{"compound": "α-cristobalite SiO2(101) slab bearing 4.9 single silanols (≡Si-OH) per square nanometer of surface", "system": "band of the torsion of OH bonded to Si (mixed with the antisymmetric Ru-C stretch of C bonded to O and Ru; one mode per cell) at the reacting site after the step Ru(chd)(CO)3 → Ru(chd)(CO)2* + CO (chd = 1,3-cyclohexadiene), cell area 1.6 nm²", "method": "r2SCAN+rVV10", "remark": "the product may have lower forms", "relative contribution of the named vibration to the band [%]": 46}